trifluoroacetylacetone (enol) adsorbed on Si0.5Ge0.5(100)-(2×1), with one H on each dimer atom, coverage 0.82 per nm², reacted: C5H6O2F3 (with H from the surface, on Si) by ωB97M-V//r2SCAN+rVV10 (remark: not checked against measurements; one random arrangement of the alloy; other products may be lower) -> reactive adsorption energy from the gas (negative if exothermic) -1.48 eV
lone aluminum adatom at an A step on Al(111) whose edge has manganese in every second site by RPBE (remark: the same calculation in r2SCAN+rVV10 missed its lab check on metal adatoms; the adatom is partly embedded, or the surface buckles under it; the added element's arrangement is assumed) -> adsorption energy at the base of the step, with respect to an isolated atom (negative means binding) -2.994 eV
otherwise hydrogen-terminated Si(110) surface, reaction SiHCl3(g) → SiHCl2* + Cl* (dissociative adsorption) at two top atoms that surface each other across a trough (bare Si and bare Si), cell cross-section 1.25 nm² parallel to the surface by transition-state theory on HSE06-D3(BJ)//r2SCAN+rVV10 (remark: r2SCAN+rVV10 missed its lab check on barriers) -> decadic logarithm of the rate per available site in 1/s, from the gas phase over the barrier, at 1 Torr and 400 °C 2.0, decadic logarithm of the rate per available site in 1/s, from the gas phase over the barrier, at 1 Torr and 600 °C 1.9, decadic logarithm of the rate per available site in 1/s, from the gas phase over the barrier, at 1 Torr and 800 °C 1.9, decadic logarithm of the rate per available site in 1/s, from the gas phase over the barrier, at 1 Torr and 1000 °C 1.9, log10 k (s⁻¹) for barrier crossing from the adsorbed state, 400 °C 9.9, log10 k (s⁻¹) for barrier crossing from the adsorbed state, 600 °C 10.4
bare W(110), (cyclopentadienyl)tris(dimethylamido)hafnium adsorbed on a full inhibitor layer of ethanol (bound by EtOH → C2H5O* + ½ H2; 6.7 per nm²), less one molecule per cell,, 1.48 nm² cell by rev-vdW-DF2//r2SCAN+rVV10 (remark: not checked against measurements; its electronic state is in doubt; the reference layer relaxed to a lower form) -> ΔE$_{ads}$ for the molecularly adsorbed state (negative = stable) -0.69 eV